DFT results

With TM, we obtain for CeOF (P63/mmc) a calculated electronic band gap of 0.0 eV.
Calculations on In3B3N4P2 (P3m1, #156) (in the Ga3B3N4P2 lattice) with DFT-LDA yield a near-Fermi-level density of states (DOS, window half-width ≈ 0.4 eV) of 0.144 states/eV per atom.
With DFT (PBEsol), we obtain for ZnTaNi2 (P4/mmm, #123) a volume of 13 Å³/atom.
With rVV10, we obtain for C6H5FN2 (P-1) a volume of 10 Å³/atom.
With DFT (PBEsol), we obtain for Gd2B3C2 (Cmmm, #65) (uniaxial strain ∥ [001]: +0.75%) a volume of 12 Å³/atom.
Calculations on Fe2Ni (Cmcm) with PET-OMat-S (machine-learned potential) yield a volume of 11 Å³/atom.
With WC, we obtain for W5Al (C2/m, #12) a near-Fermi-level density of states (DOS, window half-width ≈ 0.2 eV) of 0.535 states/eV per atom.
Calculations on CuBiSb (I4mm, #107) with rVV10 (remark: doubtful: the cell is unstable against strain in DFT) yield a second-order elastic constant C11 of 63.14 GPa, a second-order elastic constant C12 of 31.04 GPa, a second-order elastic constant C13 of 25.99 GPa, a second-order elastic constant C33 of 54.71 GPa and a second-order elastic constant C44 of -0.97 GPa.